DFT results

Calculations on TaNbAs$_4$ (space group P1) with HISS yield a volume of 18 Å3/atom.

Calculations on Sn$_3$TeSe$_5$ (space group R3) with DFT-LDA yield a volume of 26 Å3/atom.